Simulation summary

Within r2SCAN+rVV10, triclinic C26H32N2NiO2S4 in P-1, #2 is found to have a volume of 9.5 Å³/atom.
monoclinic SrCuScSe3 in P21/m, #11 was studied in r2SCAN shifted to the HSE06 gap, where its refractive index at 589 nm (at 29° from a) equals 2.77, its refractive index at 589 nm (along b) equals 2.96 and its refractive index at 589 nm (at 45° from c) equals 3.11.
Within r2SCAN+rVV10, triclinic CsCuSb2Cl8 in P-1, #2 is found to have an energy above hull of 43 meV/atom, a cohesive energy of 2.97 eV/atom, a density of 3.38 g/cm³ and a formation energy with spin-orbit coupling of -1.215 eV/atom.
FrY2CuS4 in Cmcm was studied in DFT-r2SCAN, where its hole mass (along a) equals 1.1 m_e, its hole mass (along c) equals 3.1 m_e and its hole mass (along b) equals 3.7 m_e.
C15H12Br2O3 in P-1 was studied in r2SCAN+rVV10 shifted to the HSE06 gap, where its onset of direct absorption at 1 per μm equals 3.73 eV, its calculated onset above band gap equals 0.01 eV, its onset of direct absorption at 10 per μm equals 3.85 eV, its direct absorption at 589 nm equals 0.00 per μm and its efficiency of an ideal solar cell 0.5 μm thick by direct absorption equals 0.5 %.
rhombohedral Li4Tb3BiSe8 in R-3m, #166 was studied in r2SCAN shifted to the HSE06 gap, where its refractive index at long wavelengths equals 2.65, its electronic permittivity equals 7.03, its refractive index at 589 nm equals 2.89, its birefringence at long wavelengths equals 0.117, its birefringence at 589 nm equals 0.163 and its onset of direct absorption at 1 per μm equals 2.91 eV.
Within DFT-r2SCAN, orthorhombic Cs3AuSn4 in Pmmn, #59 is found to have a nearest neighbours (Au–Sn) of 2.80 Å and a nearest neighbours (Cs–Au) of 3.75 Å.
Within DFT-r2SCAN, orthorhombic Y2MgRu2 in Immm, #71 is found to have a mean Bader basin volume (Y) of 16.6 Å³, a mean Bader basin volume (Mg) of 7.5 Å³ and a mean Bader basin volume (Ru) of 32.4 Å³.